Crystal & Space group & System & Method & Remark & Result \\
\hline
HfB$_{12}$ & Fm$\bar{3}$m & zinc dissolved at low concentration & r²SCAN & it replaces Hf & E$_{sol}$ at the solubility limit 1.89 eV; solute relaxation volume 3.0 Å³ per solute atom \\
NdEr$_3$S$_6$ & P2$_1$/m & substitutional magnesium impurity at the erbium site, 2e site (0.16, 0.25, 0.59) & HSE & 4f levels left out & trap level E$_t$ − E$_v$ (+1/-1) 0.25 eV; trap depth E$_c$ − E$_t$ (+1/-1) 1.55 eV \\
MgSnO$_3$ & R3c & interstitial magnesium, in the growth regime where the defect forms most readily & r²SCAN with HSE06 band edges & further charges may be stable & formation energy (charge +2, Fermi level at VBM) -4.08 eV; formation energy (charge +1, Fermi level at VBM) -0.09 eV; formation energy (charge 0, Fermi level at VBM) 4.01 eV \\
Pb$_{0.622}$Zn$_{0.378}$Se & Fm$\bar{3}$m & randomly mixed alloy & HSE & The cell didn't keep the structure that is given, since its atoms moved up to 1.2 Å from their sites, so its values are those of a distorted form & calculated band gap including spin-orbit coupling 1.36 eV \\